{"formula": "amorphous phase of InGaZnO4 (270 K/ps quench)", "case": "O atom (bonded to 1 Ga and 2 Zn; 2.48 Å from the defect) at interstitial H (charge +1; as a hydroxyl; nearest metals Ga at 2.4 Å, In at 2.6 Å, In at 2.8 Å, Zn at 2.9 Å and Ga at 3.1 Å)", "xc": "r²SCAN", "remark": "not checked against measurements; a learned potential made the glass; without the cell's charged background, about 0.2 eV higher per unit of positive charge; with the core hole its sign may differ", "initial-state O 1s core-level binding energy shift relative to the O average in the defect-free film [eV]": -0.73, "defect-induced initial-state shift in the O 1s binding energy of the same atom [eV]": 0.07}
{"formula": "amorphous In-Zn oxide (In:Zn = 2:1)", "case": "O atom (bonded to 4 In; 3.08 Å from the defect) at an O vacancy holding one H (charge +1; as H on metal; the missing O was bonded to 4 In; nearest metals In at 2.1 Å, In at 2.2 Å, In at 2.6 Å, In at 3.0 Å and In at 3.5 Å)", "xc": "r²SCAN", "remark": "not checked against measurements; a learned potential made the glass; without the cell's charged background, about 0.2 eV higher per unit of positive charge; with the core hole its sign may differ", "initial-state O 1s core-level binding energy shift relative to the O average in the defect-free film [eV]": 0.47, "defect-induced initial-state shift in the O 1s binding energy of the same atom [eV]": 0.01}
{"formula": "non-crystalline Ga-Zn oxide of metal composition Ga:Zn = 1:5", "case": "O atom (bonded to 3 Zn; 3.93 Å from the defect) at interstitial H (charge -1; as a hydroxyl; nearest metals Zn at 2.4 Å, Zn at 2.4 Å, Zn at 2.6 Å, Zn at 2.6 Å and Zn at 3.3 Å)", "xc": "r²SCAN", "remark": "not checked against measurements; a learned potential made the glass; it may ionize in a larger cell; metals trap two of the electrons, and in HSE06 such forms are almost never as stable as charge +1; includes a lasting rearrangement of the glass; without the cell's charged background, about 0.2 eV higher per unit of positive charge; with the core hole its sign may differ", "initial-state O 1s core-level binding energy shift relative to the O average in the defect-free film [eV]": -0.48, "defect-induced initial-state shift in the O 1s binding energy of the same atom [eV]": 0.00}
{"formula": "In2O3 in the amorphous state", "case": "O atom (bonded to 4 In; 2.74 Å from the defect) at an O vacancy (charge +2; the missing O was bonded to 4 In; nearest metals In at 2.3 Å, In at 2.5 Å, In at 2.5 Å, In at 2.6 Å and In at 3.1 Å)", "xc": "r²SCAN", "remark": "not checked against measurements; a learned potential made the glass; without the cell's charged background, about 0.2 eV higher per unit of positive charge; with the core hole its sign may differ", "initial-state O 1s core-level binding energy shift relative to the O average in the defect-free film [eV]": 0.06, "defect-induced initial-state shift in the O 1s binding energy of the same atom [eV]": 0.27}
{"formula": "In-Ga-Zn oxide (amorphous, 2:2:1 metal atomic ratio)", "case": "O atom (bonded to 3 In; 2.68 Å from the defect) at interstitial H (charge -1; as H on metal; nearest metals Zn at 1.6 Å, In at 2.1 Å, Ga at 2.7 Å, In at 2.8 Å and In at 3.3 Å)", "xc": "r²SCAN", "remark": "not checked against measurements; a learned potential made the glass; usually not the lowest form at this charge; includes a lasting rearrangement of the glass; without the cell's charged background, about 0.2 eV higher per unit of positive charge; with the core hole its sign may differ", "initial-state O 1s core-level binding energy shift relative to the O average in the defect-free film [eV]": -0.14, "defect-induced initial-state shift in the O 1s binding energy of the same atom [eV]": 0.06}
{"formula": "non-crystalline In-Zn oxide of metal composition In:Zn = 1:3", "case": "O atom (bonded to 2 In and 2 Zn; 2.74 Å from the defect) at an O vacancy holding one H (charge -1; as H on metal; the missing O was bonded to 1 In and 3 Zn; nearest metals In at 1.4 Å, Zn at 1.8 Å, Zn at 2.1 Å, Zn at 2.7 Å and Zn at 3.3 Å)", "xc": "r²SCAN", "remark": "not checked against measurements; a learned potential made the glass; it may ionize in a larger cell; metals trap two of the electrons, and in HSE06 such forms are almost never as stable as charge +1; without the cell's charged background, about 0.2 eV higher per unit of positive charge; with the core hole its sign may differ", "initial-state O 1s core-level binding energy shift relative to the O average in the defect-free film [eV]": 0.16, "defect-induced initial-state shift in the O 1s binding energy of the same atom [eV]": -0.01}
{"formula": "amorphous Ga2O3", "case": "O atom (bonded to 3 Ga; 2.57 Å from the defect) at interstitial H (charge -1; as H on metal; nearest metals Ga at 1.6 Å, Ga at 1.7 Å, Ga at 2.5 Å, Ga at 2.6 Å and Ga at 3.2 Å)", "xc": "r²SCAN", "remark": "not checked against measurements; a learned potential made the glass; usually not the lowest form at this charge; without the cell's charged background, about 0.2 eV higher per unit of positive charge; with the core hole its sign may differ", "initial-state O 1s core-level binding energy shift relative to the O average in the defect-free film [eV]": 0.09, "defect-induced initial-state shift in the O 1s binding energy of the same atom [eV]": -0.24}
{"formula": "In-Ga-Zn oxide (amorphous, 3:1:1 metal atomic ratio)", "case": "O atom (bonded to 2 In and 2 Zn; 2.69 Å from the defect) at an O vacancy holding one H (charge +1; as H on metal; the missing O was bonded to 2 In and 1 Zn; nearest metals In at 1.8 Å, Zn at 1.9 Å, In at 2.1 Å, In at 3.3 Å and Zn at 3.4 Å)", "xc": "r²SCAN", "remark": "not checked against measurements; a learned potential made the glass; includes a lasting rearrangement of the glass; without the cell's charged background, about 0.2 eV higher per unit of positive charge; with the core hole its sign may differ", "initial-state O 1s core-level binding energy shift relative to the O average in the defect-free film [eV]": 0.49, "defect-induced initial-state shift in the O 1s binding energy of the same atom [eV]": -0.04}
{"formula": "In-Ga-Zn oxide (amorphous, 10:1:1 metal atomic ratio)", "case": "O atom (bonded to 3 In and 1 Zn; 3.43 Å from the defect) at an O vacancy (charge +2; the missing O was bonded to 2 In and 1 Ga; nearest metals In at 2.0 Å, In at 2.2 Å, Ga at 2.3 Å, In at 3.6 Å and Zn at 3.8 Å)", "xc": "r²SCAN", "remark": "not checked against measurements; a learned potential made the glass; includes a lasting rearrangement of the glass; without the cell's charged background, about 0.2 eV higher per unit of positive charge; with the core hole its sign may differ", "initial-state O 1s core-level binding energy shift relative to the O average in the defect-free film [eV]": 0.16, "defect-induced initial-state shift in the O 1s binding energy of the same atom [eV]": 0.26}
{"formula": "In-Ga-Zn oxide (amorphous, 2:1:2 metal atomic ratio)", "case": "O atom (bonded to 1 In, 1 Ga and 1 Zn; 2.72 Å from the defect) at an O vacancy holding one H (charge -1; as H on metal; the missing O was bonded to 2 In and 2 Zn; nearest metals Zn at 2.0 Å, In at 2.1 Å, In at 2.3 Å, Zn at 2.4 Å and Ga at 2.7 Å)", "xc": "r²SCAN", "remark": "not checked against measurements; a learned potential made the glass; it may ionize in a larger cell; metals trap two of the electrons, and in HSE06 such forms are almost never as stable as charge +1; without the cell's charged background, about 0.2 eV higher per unit of positive charge; with the core hole its sign may differ", "initial-state O 1s core-level binding energy shift relative to the O average in the defect-free film [eV]": 0.06, "defect-induced initial-state shift in the O 1s binding energy of the same atom [eV]": 0.50}
{"formula": "In-Ga-Zn oxide (amorphous, 2:3:1 metal atomic ratio)", "case": "O atom (bonded to 2 In, 1 Ga and 1 Zn; 3.17 Å from the defect) at interstitial H (charge +1; as a hydroxyl; nearest metals Ga at 2.6 Å, Zn at 2.6 Å, Ga at 2.6 Å, Ga at 2.9 Å and Ga at 3.3 Å)", "xc": "r²SCAN", "remark": "not checked against measurements; a learned potential made the glass; without the cell's charged background, about 0.2 eV higher per unit of positive charge; with the core hole its sign may differ", "initial-state O 1s core-level binding energy shift relative to the O average in the defect-free film [eV]": -0.27, "defect-induced initial-state shift in the O 1s binding energy of the same atom [eV]": -0.05}
{"formula": "amorphous In-Ga oxide (In:Ga = 1:5)", "case": "O atom (bonded to 3 Ga; 3.85 Å from the defect) (the lower in shift of 2 such) at interstitial H (charge +1; as a hydroxyl; nearest metals Ga at 2.4 Å, Ga at 2.6 Å, In at 2.7 Å, Ga at 2.9 Å and Ga at 3.6 Å)", "xc": "r²SCAN", "remark": "not checked against measurements; a learned potential made the glass; without the cell's charged background, about 0.2 eV higher per unit of positive charge; with the core hole its sign may differ", "initial-state O 1s core-level binding energy shift relative to the O average in the defect-free film [eV]": -0.22, "defect-induced initial-state shift in the O 1s binding energy of the same atom [eV]": 0.09}
{"formula": "In-Ga-Zn oxide (amorphous, 2:1:1 metal atomic ratio)", "case": "O atom (bonded to 4 In; 2.51 Å from the defect) at interstitial H (charge +1; as a hydroxyl; nearest metals Zn at 2.3 Å, In at 2.6 Å, In at 2.7 Å, In at 2.9 Å and In at 2.9 Å)", "xc": "r²SCAN", "remark": "not checked against measurements; a learned potential made the glass; without the cell's charged background, about 0.2 eV higher per unit of positive charge; with the core hole its sign may differ", "initial-state O 1s core-level binding energy shift relative to the O average in the defect-free film [eV]": -0.02, "defect-induced initial-state shift in the O 1s binding energy of the same atom [eV]": 0.12}
{"formula": "amorphous In-Ga oxide (In:Ga = 3:1)", "case": "O atom (bonded to 2 In and 1 Ga; to 3 In and 1 Ga without the defect; 3.71 Å from the defect) at interstitial H (charge +1; as a hydroxyl; nearest metals In at 2.4 Å, Ga at 2.6 Å, In at 2.7 Å, In at 2.9 Å and Ga at 3.2 Å)", "xc": "r²SCAN", "remark": "not checked against measurements; a learned potential made the glass; without the cell's charged background, about 0.2 eV higher per unit of positive charge; with the core hole its sign may differ", "initial-state O 1s core-level binding energy shift relative to the O average in the defect-free film [eV]": 0.26, "defect-induced initial-state shift in the O 1s binding energy of the same atom [eV]": 0.20}
{"formula": "non-crystalline In-Ga oxide of metal composition In:Ga = 1:1", "case": "O atom (bonded to 2 In and 1 Ga; 3.17 Å from the defect) at an O vacancy (charge 0; the missing O was bonded to 3 In and 1 Ga; nearest metals Ga at 1.8 Å, In at 1.8 Å, In at 2.2 Å, In at 2.5 Å and Ga at 3.3 Å)", "xc": "r²SCAN", "remark": "not checked against measurements; a learned potential made the glass; with the core hole its sign may differ", "initial-state O 1s core-level binding energy shift relative to the O average in the defect-free film [eV]": 0.48, "defect-induced initial-state shift in the O 1s binding energy of the same atom [eV]": 0.10}
{"formula": "non-crystalline In-Zn oxide of metal composition In:Zn = 5:1", "case": "O atom (bonded to 3 In; 3.05 Å from the defect) at an O vacancy holding two H (charge +2; as one H on metal and a hydroxyl; the missing O was bonded to 3 In; nearest metals In at 2.1 Å, In at 2.1 Å, In at 2.3 Å, In at 3.4 Å and In at 3.6 Å)", "xc": "r²SCAN", "remark": "not checked against measurements; a learned potential made the glass; includes a lasting rearrangement of the glass; without the cell's charged background, about 0.2 eV higher per unit of positive charge; with the core hole its sign may differ", "initial-state O 1s core-level binding energy shift relative to the O average in the defect-free film [eV]": -0.59, "defect-induced initial-state shift in the O 1s binding energy of the same atom [eV]": -0.09}